First-principles data

Formula & Space group & Theory & Formation energy [eV per atom] \\
\hline
orthorhombic Ba2Ge & Pnma & r²SCAN & -0.6 \\
Mn4FeGe & Cmmm & r²SCAN & -0.1 \\
hexagonal Pt2SnTb & P63/mmc & r²SCAN & -1.1 \\
rhombohedral Cr15MoO88Ta16 & R3m & r2SCAN+rVV10 & -2.4 \\
cubic AgNY3 & Pm-3m & r²SCAN & -0.8 \\
triclinic Ba2F20ReZr3 & P1 & r²SCAN & -3.8 \\
tetragonal AuCd3Sr4 & P4/mmm & r²SCAN & -0.4 \\
monoclinic MnO11P4 & P21/c & r2SCAN+U & -2.4 \\